r2SCAN+rVV10 with HSE06 band edges run on Ca₂N/single-layer MoSSe (S side down) junction (remark: this method failed a lab check: a barrier's change between two contacts, against spectra) finished: electron barrier = 0.428 eV, hole barrier = 1.519 eV
r2SCAN+rVV10 run on LaPO₄(001) (monazite structure)/Ir(111) interface finished: spacing = 2.02 Å
DFT (r2SCAN) run on Ge(110) covered by Ni₂Si finished: interface energy = 1.16 J/m²
r2SCAN+rVV10 with HSE06 band edges run on orthorhombic VB(001)/cubic Bi₁₂SiO₂₀(110) interface (remark: this method failed a lab check: a barrier's change between two metals on one substrate) finished: hole barrier = 2.69 eV
dielectric-dependent PBE0 run on amorphous La0.8Si0.2O0.97N0.42 on Si (remark: a learned potential made the glass; this method failed its lab check) finished: theoretical insulator gap = 3.722 eV
DFT (r2SCAN) run on 4H-SiC with an Al₀.₆B₀.₄O₁.₀₉N₀.₂₇ overlayer (remark: a learned potential made the glass) finished: insulator density = 2.444 g/cm³, insulator's optical permittivity = 2.630
r2SCAN+rVV10 run on monoclinic LaVO₄(001) covered by cubic Mo₃Ge(100) finished: shortest distance across = 2.04 Å, interface dipole = -0.05 eV
r2SCAN+rVV10 with HSE06 band edges run on P-3m1 SrMg2Sb2(0001) on P42/mnm NiF2(101) finished: valence offset (film less substrate) = 3.69 eV, conduction offset (film less substrate) = -1.00 eV
r2SCAN+rVV10 run on P-6m2 TaN(10-10) on I-42d CuInTe2(001) finished: shortest distance across = 2.16 Å, interface dipole = -0.12 eV
r2SCAN+rVV10 with HSE06 band edges run on tetragonal Zr₂Ni(101)/trigonal SrMg₂As₂(101̄1) interface (remark: this method failed a lab check: a barrier's change between two metals on one substrate) finished: electron barrier = 0.48 eV, hole barrier = 1.38 eV
r2SCAN+rVV10 run on hexagonal Pt₂B(0001) covered by tetragonal Zr₂Si(101) finished: work of separation = 4.20 J/m², shortest distance across = 2.39 Å, contact potential = -2.09 eV
r2SCAN+rVV10 run on orthorhombic Ni₂Ge(101) covered by rhombohedral Bi₃Se₄(0001) finished: work of separation = 1.47 J/m², shortest distance across = 2.27 Å, contact potential = -0.13 eV
hybrid DFT (HSE06) run on cubic ZnSe(110) on top of tetragonal Ga₂AsP(100) [zincblende (110)] (remark: not checked against measurements) finished: valence offset (film less substrate) = -0.80 eV, conduction offset (film less substrate) = -0.22 eV
r2SCAN+rVV10 run on Pb-terminated PbTiO₃(100) (tetragonal perovskite structure)/Au(111) interface (remark: this method failed a lab check: a work of adhesion's change between two substrates) finished: work of separation = 0.68 J/m², work of adhesion (at most twice the metal's surface energy) = 0.68 J/m², contact angle = 116 degrees
r2SCAN+rVV10 run on two-layer PtTe finished: normal stiffness = 107.5 GPa/nm, shear stiffness = 42.8 GPa/nm, gap between the layers' outermost nuclei = 2.743 Å
r2SCAN+rVV10 run on cubic ScB₁₂(111) covered by orthorhombic Cu₃Sn(100) finished: shortest distance across = 2.14 Å
r2SCAN with HSE06 band edges run on ZrO₂ with a largely disordered RuSc overlayer (remark: a learned potential made the glass; doubtful) finished: hole barrier = 4.19 eV
r2SCAN with HSE06 band edges run on 3C-SiC(110) covered by IrGa (remark: this method failed its lab check) finished: electron barrier = 0.93 eV, hole barrier = 1.30 eV
r2SCAN+rVV10 run on cubic InSb(100) covered by TaN(101̄0) [P6̄m2] finished: shortest distance across = 2.17 Å, interface dipole = 1.62 eV
r2SCAN+rVV10 run on Cr(110) on LaGaO3(010) (orthorhombic perovskite structure) (remark: the interface didn't stay intact) finished: spacing = 1.26 Å
r2SCAN with HSE06 band edges run on Si(110) covered by NiSi₂, with segregated Er (remark: this method failed its lab check; 4f levels left out) finished: electron barrier = 0.25 eV, hole barrier = 0.87 eV
DFT (r2SCAN) run on AlN(0001) covered by ZrBi finished: interface energy = 1.78 J/m²
r2SCAN+rVV10 with HSE06 band edges run on tetragonal Ca₄Sb₂O(001) on top of hexagonal GaN(101̄0) finished: valence offset (film less substrate) = 1.87 eV, conduction offset (film less substrate) = 0.04 eV
r2SCAN+rVV10 run on trigonal CaZn₂As₂(0001) covered by tetragonal YB₄(100) (remark: this method failed a lab check: work of separation) finished: work of separation = 2.05 J/m²